Calculated properties

| compound | symmetry | method | remark | magnetic moment [μB per atom] |
|---|---|---|---|---|
| Ga2TaO3 | Pc | r²SCAN | - | 0.00 |
| Zr7C2 | P-3m1 | r²SCAN | - | 0.00 |
| MoNi2Cu | C2/m | r²SCAN | - | 0.00 |
| SrAgNbO4 | Cc | r²SCAN | - | 0.00 |
| Bi3GaTe6 | C2/m | r²SCAN+rVV10 | - | 0.00 |
| Ni3CuAl4 | P4/mmm | r²SCAN | - | 0.00 |
| GeAs2S5 | P63/mmc | r²SCAN+rVV10 | - | 0.00 |
| Mn3WO6 | R-3 | r²SCAN+U | the magnetic order is undecided | 0.50 |
| Ni2CoMoO6 | Cmmm | r²SCAN+U | - | 0.00 |
| LiCaB3As | I4/mmm | r²SCAN+rVV10 | - | 0.00 |
| TlPd2TiO5 | P3m1 | r²SCAN | - | 0.00 |
| CsAl(PO4)F | P3 | HSEsol | - | 0.00 |
| CaZrP2 | R-3m | r²SCAN | - | 0.00 |
| Fe2B7 | Pbam | r²SCAN | the magnetic order is undecided | 0.00 |
| NaIn4As3 | R-3m | r²SCAN+rVV10 | - | 0.00 |
| Ba2ZnMoO6 | R-3m | r²SCAN | - | 0.00 |
| PtAu2MoO6 | C2/c | r²SCAN | - | 0.00 |
| V2CrFe3Si2 | Pn-3m | r²SCAN | - | 0.09 |
| HgThSe4 | C2/m | r²SCAN+rVV10 | - | 0.00 |
| Ni3Fe2O6 | C2/m | r²SCAN+U | - | 0.00 |
| Li3NbO3 | P63/mmc | r²SCAN | - | 0.00 |
| Lu3Cu8O16 | P-4 | r²SCAN+U | - | 0.00 |
| Sr3Co2Rh2 | Immm | r²SCAN | - | 0.00 |
| Na2TcPb | P3m1 | r²SCAN | - | 0.00 |